1. scandium molybdenum technetium oxide (Sc17Mo3TcO36) (#1): r2SCAN meta-GGA formation energy per atom -3.38 eV atom⁻¹
2. magnesium zinc oxide (Mg4ZnO5) (#63): HSE06 with spin-orbit coupling where it matters, over all directions effective mass of electrons 0.35 m_0
3. Sr4Mg2RuO4 (I4/mmm): r²SCAN+rVV10 K0 92 GPa
4. LiZn6Mo16TcO56 (P1), (010) surface: r2SCAN meta-GGA surface energy per unit area 0.21 J m-2
5. strontium cobalt tungsten oxide (Sr2CoWO6) (#14): r²SCAN+U formation energy per atom -2.63 eV atom⁻¹
6. cobalt nickel boride (CoNiB) (#127), (001) face: r2SCAN meta-GGA surface energy per unit area 2.77 J m-2
7. strontium tin nitride (SrSnN2) (#166): r²SCAN+rVV10 calculated band-gap energy 1.55 eV
8. lanthanum arsenide (LaAs2) (#14): HSE06 hybrid DFT calculated minimum direct band gap 1.22 eV, calculated band gap with SOC 0.38 eV
9. Hf2InO12Rb4SbZr (#156): G0W0 with spin-orbit coupling calculated band-gap energy 5.36 eV
10. strontium yttrium silicide (SrY3Si4) (#2): r²SCAN+rVV10 calculated density 4.25 g cm⁻³, energy relative to competing phases 69 meV per atom, E_coh per atom 5.05 eV atom⁻¹, N(EF) 0.46 per eV per atom
11. Ac-Al compound AcAl3 (#63): r2SCAN meta-GGA formation energy per atom -0.42 eV atom⁻¹
12. barium vanadium oxide (Ba3VO5) (#130): r2SCAN meta-GGA cell volume per atom 17.6 Å³ per atom
13. LiCd3InS5 (Pm): r²SCAN+rVV10 calculated density 4.30 g cm⁻³, energy relative to competing phases 83 meV per atom, E_coh per atom 3.20 eV atom⁻¹
14. Ba3MgAu4 (Cmcm): r2SCAN meta-GGA rigidity modulus 15 GPa, elastic modulus 39 GPa
15. As16KSc20Te8 (#164): r2SCAN meta-GGA cell volume per atom 25.4 Å³ per atom
16. Sc2Os (I4/mcm): r2SCAN meta-GGA rigidity modulus 37 GPa, elastic modulus 100 GPa
17. indium aluminum phosphide (InAl2P3) (#36): r²SCAN+rVV10 calculated density 3.31 g cm⁻³, energy relative to competing phases 3 meV per atom, E_coh per atom 4.07 eV atom⁻¹
18. Ag2S (Cmcm): HSE06 hybrid DFT calculated minimum direct band gap 2.25 eV; vs measured: Ag2S (α, P21/c): band gap = 0.9 eV (bulk, approximate value)
19. GeS3Sn2 (#62): HSEsol cell volume per atom 22.5 Å³ per atom
20. lanthanum gallium selenide (La3Ga2Se7) (#143): r²SCAN+rVV10 calculated density 5.86 g cm⁻³, energy relative to competing phases 0 meV per atom, E_coh per atom 4.87 eV atom⁻¹
21. AlGe3O9Sc (#2): r2SCAN meta-GGA formation energy per atom -2.40 eV atom⁻¹
22. beryllium zinc phosphide (Be2ZnP6) (#2): r2SCAN meta-GGA rigidity modulus 63 GPa, elastic modulus 152 GPa
23. lanthanum oxide (LaO) (#8): r²SCAN+rVV10 formation energy per atom -3.08 eV atom⁻¹
24. magnesium cadmium telluride (Mg4CdTe5) (#82), Li_{Mg}: r²SCAN, against HSE06's band edges acceptor transition level of the dopant relative to the valence-band maximum 0.65 eV, deepest defect energy level (above the VBM or below the CBM, whichever is closer) 0.65 eV